Calculated properties

Task: estimate the HSE12s result for a substitutional Al impurity at the Ge site (site 3 of 7) in monoclinic Ge7C (Pm) (1 out of 28).
Answer: density of states within about 0.4 eV of the Fermi level 0.092 states/eV per atom

Task: estimate the rVV10 result for monoclinic PtNb2S4Se2 (C2/m).
Answer: density of states within about 0.4 eV of the Fermi level 0.185 states/eV per atom

Task: estimate the HISS result for a substitutional Sb impurity at the Hf site (12-fold site) in tetragonal Hf5Te4 (I4/m) (1 out of 15).
Answer: density of states within about 0.4 eV of the Fermi level 0.413 states/eV per atom

Q: What does DFT-PBEsol give for Lu substituting for In (11-fold site) in Ni2In3 (P-3m1) (1 in 18)?
A: The density of states within about 0.4 eV of the Fermi level is 0.369 states/eV per atom.

Task: estimate the DFT-r2SCAN result for a neutral Ni vacancy defect in cubic TaNi3 (Pm-3n) (supercell size: 32 atoms).
Answer: density of states within about 0.4 eV of the Fermi level 0.812 states/eV per atom

Q: What does DFT-PBEsol give for a neutral C vacancy defect in monoclinic Sn2Ge3C (Cm) (supercell size: 30 atoms)?
A: The density of states within about 0.4 eV of the Fermi level is 0.271 states/eV per atom.

Q: What does DFT-PBEsol give for a neutral Zr interstitial in Zr (Fm-3m) (27-atom cell)?
A: The density of states within about 0.4 eV of the Fermi level is 1.300 states/eV per atom.

Q: What does DFT-PBEsol give for Nb substituting for Zr (site 1 of 2) in HfZrMoN3 (P-6m2) (1 in 8)?
A: The density of states within about 0.4 eV of the Fermi level is 0.515 states/eV per atom.

Task: estimate the BLYP result for a neutral Hf-on-Ru antisite in HfRuNiSi2 (I-4m2) (25-atom cell).
Answer: density of states within about 0.4 eV of the Fermi level 0.499 states/eV per atom

Task: estimate the DFT-PBEsol result for a substitutional Au impurity at the Rh site in tetragonal TiRhCo2 (P4/mmm) (1 out of 8).
Answer: density of states within about 0.4 eV of the Fermi level 1.246 states/eV per atom

Task: estimate the TM result for hexagonal Hf6NiPd5Ga6 (P-6) (near configuration).
Answer: density of states within about 0.4 eV of the Fermi level 0.431 states/eV per atom

Q: What does r2SCAN+D3(BJ)-ATM give for a neutral Si vacancy defect (site 3 of 4) in triclinic Sn3Si4C3 (P1) (supercell size: 30 atoms) (remark: doubtful: a label or description may not fit the structure that was computed)?
A: The density of states within about 0.4 eV of the Fermi level is 0.195 states/eV per atom.

Q: What does DFT-r2SCAN give for a substitutional Ca impurity at the Cr site in C15 TiCr2 (1 out of 16)?
A: The density of states within about 0.4 eV of the Fermi level is 0.902 states/eV per atom.

Q: What does r2SCAN+SOC give for Bi substituting for Sc in ScTe (P63/mmc) (1 in 16)?
A: The density of states within about 0.4 eV of the Fermi level is 0.677 states/eV per atom.

Task: estimate the TM result for orthorhombic Ta5Mo3 (Pmm2).
Answer: density of states within about 0.4 eV of the Fermi level 0.906 states/eV per atom

Q: What does DFT-PBEsol give for a substitutional Co impurity at the Rh site in tetragonal Mn3RhN (P-4m2) (1 out of 8)?
A: The density of states within about 0.4 eV of the Fermi level is 0.785 states/eV per atom, the net spin moment of the cell is 0.094 μB and the largest spin moment on one atom is 2.277 μB.